First-principles data

Formula & Space group & Case & Theory & Remark & Result \\
\hline
Fr$_2$ZnF$_5$ & P4/mmm, No. 123 & - & PET-MAD-S 1.6 (machine-learned potential) & - & average volume per atom 20.5 Å^3/atom \\
Cd$_2$Zn$_3$ & P-3m1, No. 164 & lattice parameters set to Au$_2$Zn$_3$ values & GGA-PBEsol & - & DOS within ~0.2 eV of E$_F$ 0.242 states/eV per atom \\
orthorhombic copper germanate & Pmma, No. 51 & uniaxial strain ε = -1.5% along [010] & HSE06+D3(BJ) & not the ground state & magnetization M 0.20 Bohr magnetons per atom \\
BaAlSiN3 & P21 & - & PET-MAD-S 1.6 (machine-learned potential) & - & compression modulus 161 GPa \\